Q: What does HISS give for C1 N3 Nb2 V2 [Amm2]?
A: The electronic DOS in a window of about ±0.2 eV centered on the Fermi energy is 0.420 states/eV per atom.

Q: What does r²SCAN+SOC give for Au1 Cu1 Mg1 Ti1 [F-43m]?
A: The electronic DOS in a window of about ±0.2 eV centered on the Fermi energy is 0.554 states/eV per atom and the Fermi velocity averaged over the Fermi surface is 3.593 10⁵ m/s.

Task: estimate the r2SCAN result for TaVMoP3 [Cm].
Answer: electronic DOS in a window of about ±0.2 eV centered on the Fermi energy 0.444 states/eV per atom, Drude ħω_p (rms average over x, y and z) 3.281 eV and ρ × λ (directional average) 17.97 10⁻¹⁶ Ω m²

Q: What does LAK give for Mo2Al3 [P4/m]?
A: The electronic DOS in a window of about ±0.2 eV centered on the Fermi energy is 0.574 states/eV per atom.

Q: What does GAM give for In1 O1 Sn3 [Pm-3m] (ε_biax = -2% in the (001) plane)?
A: The electronic DOS in a window of about ±0.2 eV centered on the Fermi energy is 0.412 states/eV per atom and the mean biaxial stress (tension positive) is -2.223 GPa.

Task: estimate the r2SCAN result for Hf8CN [Fm-3m] (on the lattice of Ti8CN).
Answer: electronic DOS in a window of about ±0.2 eV centered on the Fermi energy 0.690 states/eV per atom

Task: estimate the r2SCAN result for Al2 Si1 Ti1 [Cmcm].
Answer: electronic DOS in a window of about ±0.2 eV centered on the Fermi energy 0.289 states/eV per atom

Task: estimate the HSE06 result for Al3 Mn1 Rh2 [P4/mmm] (ε_biax = -1.5% in the (001) plane).
Answer: electronic DOS in a window of about ±0.2 eV centered on the Fermi energy 0.245 states/eV per atom, spin polarization near the Fermi level -43.36 %, largest on-site spin moment 3.631 Bohr magnetons, E_strain 4.669 meV atom⁻¹ and mean biaxial stress (tension positive) -3.542 GPa

Task: estimate the PBEsol result for Al1 N2 Nb2 V1 [Imm2] (remark: doubtful: the average over energy may be far from the value at the Fermi level itself, and can even change the other way).
Answer: electronic DOS in a window of about ±0.2 eV centered on the Fermi energy 0.633 states/eV per atom

Task: estimate the HSE06 result for Cr4 Hf1 Nb1 [F-43m] (ε_biax = +3% in the (110) plane).
Answer: electronic DOS in a window of about ±0.2 eV centered on the Fermi energy 0.420 states/eV per atom, E_strain 24.29 meV atom⁻¹ and mean biaxial stress (tension positive) 8.499 GPa

Q: What does HSE06 give for Ag2 Al4 Mo1 Nb1 [P-4m2] (in the unit cell of NbMoCu2Al4)?
A: The electronic DOS in a window of about ±0.2 eV centered on the Fermi energy is 0.367 states/eV per atom.

Q: What does r2SCAN give for Ta2AlC MAX phase [P63/mmc] (-3% biaxial strain in the (11-20) plane, other dimensions held)?
A: The electronic DOS in a window of about ±0.2 eV centered on the Fermi energy is 0.276 states/eV per atom, the E_strain is 42.02 meV atom⁻¹ and the mean biaxial stress (tension positive) is -16.89 GPa.

Q: What does optPBE-vdW give for Co4 Ni1 Pd3 [C222]?
A: The electronic DOS in a window of about ±0.2 eV centered on the Fermi energy is 1.193 states/eV per atom, the spin polarization near the Fermi level is -74.21 % and the largest on-site spin moment is 1.872 Bohr magnetons.

Task: estimate the r²SCAN-L result for C1 N1 V1 Zr2 [C2].
Answer: electronic DOS in a window of about ±0.2 eV centered on the Fermi energy 0.462 states/eV per atom

Task: estimate the r²SCAN+rVV10 result for Fe5Ga [Cmmm].
Answer: electronic DOS in a window of about ±0.2 eV centered on the Fermi energy 0.530 states/eV per atom, spin polarization near the Fermi level -33.38 % and largest on-site spin moment 2.818 Bohr magnetons

Q: What does r2SCAN give for Hg1 Pd3 [I4/mmm]?
A: The electronic DOS in a window of about ±0.2 eV centered on the Fermi energy is 0.700 states/eV per atom and the Fermi velocity averaged over the Fermi surface is 3.482 10⁵ m/s.

Task: estimate the HSE06 result for Co1 Hf2 [I4/mcm].
Answer: electronic DOS in a window of about ±0.2 eV centered on the Fermi energy 0.710 states/eV per atom

Q: What does r2SCAN give for Ti2PtPd [Cmmm]?
A: The electronic DOS in a window of about ±0.2 eV centered on the Fermi energy is 1.077 states/eV per atom and the Fermi velocity averaged over the Fermi surface is 3.797 10⁵ m/s.

Task: estimate the MS1 result for rutile-type ruthenium dioxide.
Answer: electronic DOS in a window of about ±0.2 eV centered on the Fermi energy 0.433 states/eV per atom

Task: estimate the r2SCAN result for Ag1 Cu1 [R-3m] (in the unit cell of PtCu).
Answer: electronic DOS in a window of about ±0.2 eV centered on the Fermi energy 0.262 states/eV per atom, Fermi velocity averaged over the Fermi surface 12.98 10⁵ m/s, Drude ħω_p (rms average over x, y and z) 9.316 eV, in-plane Drude plasma frequency 9.401 eV, intraband plasma energy for polarisation parallel to the c axis 9.143 eV and ρ × λ (directional average) 7.465 10⁻¹⁶ Ω m²

Q: What does OFR2 give for Ag2 Al3 Ga3 [R32]?
A: The electronic DOS in a window of about ±0.2 eV centered on the Fermi energy is 0.329 states/eV per atom.

Task: estimate the r²SCAN+rVV10 result for Zr2NiGe [P21/m].
Answer: electronic DOS in a window of about ±0.2 eV centered on the Fermi energy 0.830 states/eV per atom

Task: estimate the TM result for 9R copper.
Answer: electronic DOS in a window of about ±0.2 eV centered on the Fermi energy 0.301 states/eV per atom, Fermi velocity averaged over the Fermi surface 10.13 10⁵ m/s and energy relative to the face-centred cubic (fcc) structure 4.98 meV atom⁻¹

Q: What does rVV10 give for Li1 S7 Se1 [Cm]?
A: The electronic DOS in a window of about ±0.2 eV centered on the Fermi energy is 0.272 states/eV per atom.